Crystal, Space group, Method, Result
MgZnSeS, P3m1, r2SCAN, distance between the nearest zinc and sulfur atoms 2.41 Å; distance between the nearest magnesium and sulfur atoms 2.45 Å; distance between the nearest zinc and selenium atoms 2.45 Å
Y5C, R-3m, r2SCAN, distance between the nearest yttrium and carbon atoms 2.48 Å; Y–Y nearest-neighbor distance 3.40 Å
LiZnPS4, I-4, r2SCAN, distance between the nearest phosphorus and sulfur atoms 2.05 Å; distance between the nearest zinc and sulfur atoms 2.34 Å; distance between the nearest lithium and sulfur atoms 2.43 Å
Ba7Nb(BO3)6, R-3, r2SCAN, distance between the nearest boron and oxygen atoms 1.37 Å; distance between the nearest niobium and oxygen atoms 2.07 Å; distance between the nearest barium and oxygen atoms 2.62 Å
weberite Na2NiGaF7, -, r2SCAN+U, distance between the nearest gallium and fluorine atoms 1.88 Å; distance between the nearest nickel and fluorine atoms 1.96 Å; distance between the nearest sodium and fluorine atoms 2.21 Å
SrPd3O6, Cmmm, r2SCAN, distance between the nearest palladium and oxygen atoms 1.99 Å; distance between the nearest strontium and oxygen atoms 2.42 Å
Ag3Cu3P2S8, P1, r2SCAN, distance between the nearest phosphorus and sulfur atoms 2.05 Å; distance between the nearest copper and sulfur atoms 2.27 Å; distance between the nearest silver and sulfur atoms 2.48 Å
Ag2CdGeS4, I-42m, r2SCAN, distance between the nearest germanium and sulfur atoms 2.24 Å; distance between the nearest silver and sulfur atoms 2.54 Å; distance between the nearest cadmium and sulfur atoms 2.57 Å
Ca2InOsO6, P21/c, r2SCAN, distance between the nearest osmium and oxygen atoms 1.97 Å; distance between the nearest indium and oxygen atoms 2.15 Å; distance between the nearest calcium and oxygen atoms 2.31 Å
Ba4SrAu2O8, I4/mmm, r2SCAN, distance between the nearest gold and oxygen atoms 2.05 Å; distance between the nearest barium and oxygen atoms 2.70 Å; distance between the nearest strontium and oxygen atoms 2.76 Å
ZnGaON, Pmc2_1, r2SCAN, distance between the nearest gallium and nitrogen atoms 1.89 Å; distance between the nearest gallium and oxygen atoms 1.93 Å; distance between the nearest zinc and nitrogen atoms 1.98 Å
alpha′-NaV2O5, -, r2SCAN+U, distance between the nearest vanadium and oxygen atoms 1.61 Å; distance between the nearest sodium and oxygen atoms 2.44 Å
Rb2AgVS4, Fddd, r2SCAN+rVV10, distance between the nearest vanadium and sulfur atoms 2.17 Å; distance between the nearest silver and sulfur atoms 2.50 Å; distance between the nearest rubidium and sulfur atoms 3.33 Å
Np(P2S6)2, I4_1/a, r2SCAN, distance between the nearest phosphorus and sulfur atoms 1.99 Å; distance between the nearest neptunium and sulfur atoms 2.82 Å
NiAs-type LaI, -, r2SCAN+rVV10, distance between the nearest lanthanum and iodine atoms 3.33 Å
Ba2Ag(PO4)2, C2/m, r2SCAN, distance between the nearest phosphorus and oxygen atoms 1.52 Å; distance between the nearest silver and oxygen atoms 2.13 Å; distance between the nearest barium and oxygen atoms 2.67 Å
TbRe2SiC, Cmcm, r2SCAN, distance between the nearest rhenium and carbon atoms 1.94 Å; distance between the nearest rhenium and silicon atoms 2.47 Å; distance between the nearest terbium and carbon atoms 2.72 Å
MnS6F2, C2/m, r2SCAN+rVV10, S–S nearest-neighbor distance 2.05 Å; distance between the nearest manganese and fluorine atoms 2.15 Å
Bi3TiO7, C222_1, r2SCAN, distance between the nearest titanium and oxygen atoms 1.88 Å; distance between the nearest bismuth and oxygen atoms 2.22 Å
Ba2NdAlO5, P2_1, r2SCAN, distance between the nearest aluminum and oxygen atoms 1.77 Å; distance between the nearest neodymium and oxygen atoms 2.31 Å; distance between the nearest barium and oxygen atoms 2.65 Å
KCrO2, R-3m, r2SCAN+U, distance between the nearest chromium and oxygen atoms 2.04 Å; distance between the nearest potassium and oxygen atoms 2.64 Å
perovskite RbMnF3, Pm-3m, r2SCAN+U, distance between the nearest manganese and fluorine atoms 2.12 Å; distance between the nearest rubidium and fluorine atoms 3.00 Å
Ag2CdSiSe2S2, C2, r2SCAN, distance between the nearest silicon and sulfur atoms 2.14 Å; distance between the nearest silicon and selenium atoms 2.29 Å; distance between the nearest silver and sulfur atoms 2.52 Å; distance between the nearest cadmium and sulfur atoms 2.59 Å
Mg2SeS, P-4m2, r2SCAN, distance between the nearest magnesium and sulfur atoms 2.47 Å; distance between the nearest magnesium and selenium atoms 2.56 Å